DFT results

Within r2SCAN+rVV10, Ag_Cd (site 1 of 3) in magnesium cadmium zinc sulfide (Mg2Cd3ZnS6) [P3m1] (site fraction 1/12) is found to have a substitution energy E_sub of 2.29 eV.

Within MACE-MPA-0 (machine-learned potential), S_O in hafnium oxide (Hf6O) [C2/m] (site fraction 1/4) is found to have a substitution energy E_sub of 3.76 eV.